Calculated properties

At the PET-MAD, by classical dynamics level, TlCu3Se2 [C2/m] (element: Cu, temperature: 600, vacancies: 0) shows a log10 of Cu's ionic conductivity (or its upper limit) at 600 K in the perfect crystal, in dynamics under a universal potential of -2.20 S/cm.